Compound  Symmetry  Theory  Remark  ΔE relative to the I4/m configuration [meV atom⁻¹]
LaNaK₂F₆  P4/mcc, tetragonal  r2SCAN  -  56.85
NbScSr₂O₆  P4/mbm, tetragonal  vdW-DF2  doubtful: it includes the strain energy of another functional's geometry  53.53
ordered CaHf₀.₅Ti₀.₅O₃  P4/mbm, tetragonal  LDA  doubtful: it includes the strain energy of another functional's geometry  5.583
TaPb₂ScO₆  P4/mbm, tetragonal  HSE06  -  18.04
TaCrSr₂O₆  P4/mcc, tetragonal  PBEsol+SOC  not the ground state; doubtful: it includes the strain energy of another functional's geometry  35.67
Rb2AgHoF6  P4/mmm  r2SCAN  doubtful: it includes the strain energy of another functional's geometry  57.89